Simulation summary

A (001)-oriented surface of BiAcLi [P4/nmm, tetragonal] was studied in DFT-r2SCAN, where its adsorption energy of the undissociated CH₄ molecule with the r²SCAN meta-GGA equals -0.10 eV. CdMg₂Se₃ [C2/c, monoclinic] was studied in r2SCAN+rVV10, where its hydrogenic acceptor level depth E_A − E_V equals 20.2 meV, its a_B* of a hydrogen-like acceptor equals 15.9 Å and its static dielectric constant for point-charge screening equals 21.4.